{"formula": "La2Zn2AsSbO2", "sg": "P4mm, no. 99", "case": "(001) biaxial strain, ε = +2.4%", "xc": "AM05", "elastic strain energy [meV atom⁻¹]": 9.472, "mean in-plane stress σ_∥ (positive = tensile) [GPa]": 3.202}
{"formula": "Hg5SSeTe3", "sg": "R3m", "case": "+1% uniaxial strain along [0001]", "xc": "SOGGA", "elastic strain energy [meV atom⁻¹]": 0.545, "σ_uniaxial (tensile > 0) [GPa]": 0.574}